Formula	Case	Functional	Bader charge of the reacting Cu atom at the transition state [e]	Bader charge of the reacting C atom at the transition state [e]	Bader charge of the reacting H atom at the transition state [e]
bare Cu(111)	reaction Ru(EtCp)2 → C14H17Ru* + H* (by C-H scission; Ru(EtCp)2 = bis(ethylcyclopentadienyl)ruthenium) at a full inhibitor layer of pyrrole (bound by pyrrole → C4H4N* + ½ H2; 4.0 per nm²), 1.48 nm² cell	r2SCAN+rVV10	0.07	-0.02	-0.26